OH-terminated m-ZrO2(-111) (4.5 bridging OH nm⁻²), surface Zr atom (bonded to 7 O, and to O of the adsorbate; 1.2 Å below the adsorbate-free surface's top heavy atom) beside intact adsorbed RuCpEt(CO)2, coverage 0.75 per nm² by HSE06 ΔSCF on r2SCAN+rVV10 geometries (remark: its lab check passed, but had no case like this; its calibration, in a metal, may not carry over; less sure for a transition metal in a compound) → binding energy E_b of the zirconium 3d5/2 level with respect to the vacuum level of the surface without adsorbates (calibrated to one measured line) 186.67 eV